Calculated properties

The reaction O-H* + O-ZnCl* → (O)2Zn* + HCl (later ligand exchange; following O-H* + ZnCl2 → O-ZnCl* + HCl; the grafted Zn is bonded to one O and one OH of the surface) on hydroxylated wurtzite ZnO(0001) facet with bridging OH groups at a density of 5.6 per square nanometre (calculated in a cell of 1.08 square nanometers) was studied in r2SCAN+rVV10 (remark: the polar slab has an unscreened field), where its E_HOMO − E_vac of the slab before the reaction step equals -5.14 eV, its E_LUMO of the slab vs. vacuum (before the step) equals -3.56 eV, its vacuum-aligned highest occupied eigenvalue of the slab in the final state without any gas-phase product equals -5.18 eV and its lowest unoccupied eigenvalue of the final-state slab (E_vac = 0, any gas-phase product removed) equals -3.76 eV.
Within r2SCAN+rVV10, the etch step (*Si)3SiH + Br(g) → (*Si)3Si• + HBr(g) (Br• taking H) on Si(111):H (1 H per top Si) (computational cell spanning 1.15 nm² in the surface plane) (remark: its k-points omit Γ, so the gap may be too wide) is found to have an E_HOMO − E_vac of the slab before reaction of -5.05 eV, an energy of the lowest unoccupied state of the initial slab, referenced to vacuum of -3.62 eV, a vacuum-aligned highest occupied level of the product slab, free of gaseous products of -5.06 eV and a lowest unoccupied orbital energy ε_LUMO of the slab relative to E_vac (post-step, any volatile product removed) of -3.96 eV.
Within r2SCAN+rVV10, the reaction GaCl2* + H* → GaCl* + HCl(g) (elimination from an adsorbed fragment; the group's Cl leaves with the other site's H) at two bonded surface atoms (Al-H and N-GaCl2) on (101̄0)-oriented AlN surface, otherwise free of adsorbates (calculated in a cell of 1.23 square nanometers) (remark: its k-points omit Γ, so the gap may be too wide; the surface rearranged as it relaxed) is found to have an E_HOMO − E_vac of the slab before the reaction step of -5.82 eV, an E_LUMO of the slab vs. vacuum (before the step) of -2.93 eV, a vacuum-aligned highest occupied eigenvalue of the slab in the final state without any gas-phase product of -5.92 eV and a lowest unoccupied eigenvalue of the final-state slab (E_vac = 0, any gas-phase product removed) of -2.93 eV.
Within r2SCAN+rVV10, the etch step (*Ge)2GeF2 + HF(g) + NH3(g) → (*Ge)GeF3 + *GeH + NH3(g) (HF breaking the Ge-Ge back bond, with NH3 as the proton's relay; once the site has reacted with 1 HF) on (2×1)-reconstructed Ge(100) surface with each dimer atom capped by a single H (computational cell spanning 1.28 nm² in the surface plane) (remark: its k-points omit Γ, so the gap may be too wide) is found to have an E_HOMO − E_vac of the slab before reaction of -5.26 eV, an energy of the lowest unoccupied state of the initial slab, referenced to vacuum of -3.79 eV, a vacuum-aligned highest occupied level of the product slab, free of gaseous products of -5.47 eV and a lowest unoccupied orbital energy ε_LUMO of the slab relative to E_vac (post-step, any volatile product removed) of -3.99 eV.
The reaction N-H* + SiMe(OMe)3 → N-SiMe(OMe)2* + MeOH (first ligand exchange) on β-Si₃N₄(0001) slab with 6.0 NH₂ and 6.0 NH surface sites per nm² (calculated in a cell of 1.50 square nanometers) was studied in r2SCAN+rVV10, where its vacuum-aligned highest occupied eigenvalue of the slab in the final state without any gas-phase product equals -4.23 eV, its lowest unoccupied eigenvalue of the final-state slab (E_vac = 0, any gas-phase product removed) equals -0.53 eV and its Δμz per cell (z outward, surface after the step minus surface before, any gaseous product removed) equals 0.01 e Å.
The reaction Y-O-H* + SiH3(NiPr2) → Y-O-SiH3* + HNiPr2 (next cycle's ligand exchange; following O-H* + YCp3 → O-Y(C5H5)2* + CpH and then O-Y(C5H5)2* + H2O → O-Y(C5H5)(OH)* + CpH and then O-Y(C5H5)(OH)* + H2O → O-Y(OH)2* + CpH; the grafted Y is bonded to three O and one OH of the surface) on α-cristobalite SiO2(101) with 4.9 single silanols per nm² (1.63 nm² cell) was studied in r2SCAN+rVV10 (remark: a surface group had already gained or lost an atom, unlike in the equation; the reference surface relaxed to a lower form; the starting fragment isn't quite the equation's), where its E_HOMO − E_vac of the slab before the reaction step equals -6.81 eV, its E_LUMO of the slab vs. vacuum (before the step) equals -1.25 eV and its outward dipole change Δμ per cell (TS − initial surface) equals 0.05 e Å.
Within r2SCAN+rVV10, the etch step (*As)2(*AsCl)GaCl → the surface without it + GaCl(g) (GaCl leaving; once the site has reacted with 1 Cl2) on bare GaAs(110) (1.35 nm² cell) (remark: its k-points omit Γ, so the gap may be too wide) is found to have an E_HOMO − E_vac of the slab before reaction of -5.94 eV, an energy of the lowest unoccupied state of the initial slab, referenced to vacuum of -4.24 eV, a vacuum-aligned highest occupied level of the product slab, free of gaseous products of -5.66 eV and a lowest unoccupied orbital energy ε_LUMO of the slab relative to E_vac (post-step, any volatile product removed) of -4.27 eV.
The reaction O-Al(iBu)2* + H2O → O-Al(iBu)(OH)* + isobutane (co-reactant's ligand exchange; following O-H* + Al(iBu)3 → O-Al(iBu)2* + isobutane; the grafted Al is bonded to one O and one OH of the surface) on hydroxylated α-phase Al₂O₃(0001) at 15.3 bridging OH per nm² (calculated in a cell of 1.37 square nanometers) was studied in r2SCAN+rVV10, where its E_HOMO − E_vac of the slab before the reaction step equals -5.14 eV, its E_LUMO of the slab vs. vacuum (before the step) equals -1.17 eV and its outward dipole change Δμ per cell (TS − initial surface) equals 0.11 e Å.
Within r2SCAN+rVV10, the etch step (*Si)GeCl3 + H(g) → *Si• + GeHCl3(g) (H• breaking the last Ge-Si back bond, from the Ge side; once the site has reacted with 2 Cl2) on (100) surface of Si₀.₅Ge₀.₅ in the 2×1 reconstruction with one Cl at each end of every dimer (at a site with one Ge that starts bonded to Cl at 2.18, Cl at 2.18, Cl at 2.20, Cl at 2.77 and Si at 2.53 Å, whose 2.53 Å bond breaks, 1.22 nm² cell) (remark: includes the strain of a crowded layer; its k-points omit Γ, so the gap may be too wide; one random arrangement of the alloy) is found to have an E_HOMO − E_vac of the slab before reaction of -6.57 eV and an energy of the lowest unoccupied state of the initial slab, referenced to vacuum of -5.03 eV.
The etch step *Ta + *OH + HF(g) + HF(g) → *Ta-F + HF(g) + H2O(g) (HF turning OH into H2O, with a second HF as the proton's relay) on amorphous Ta2O5 with 4.7 OH per nm² (at a site with one Ta that starts bonded to O at 1.88, O at 1.89, O at 1.90, O at 1.91 and O at 2.05 Å, 1.27 nm² cell) was studied in r2SCAN+rVV10 (remark: one patch of a glass that a learned potential made; the surface is metastable, as it has a lower form), where its E_HOMO − E_vac of the slab before reaction equals -6.64 eV, its energy of the lowest unoccupied state of the initial slab, referenced to vacuum equals -2.91 eV and its dipole change Δμ per cell along the outward surface normal (TS minus starting surface) equals -0.09 e Å.
Within r2SCAN+rVV10, the reaction CH3* + H* → CH2* + H2(g) (elimination from an adsorbed fragment; the group's H leaves with the other site's H) at two bonded surface atoms (Si-CH3 and C-H) on otherwise H-covered 4H-SiC(11-20) (1.07 nm² cell) (remark: its k-points omit Γ, so the gap may be too wide) is found to have an E_HOMO − E_vac of the slab before the reaction step of -5.49 eV and an E_LUMO of the slab vs. vacuum (before the step) of -1.54 eV.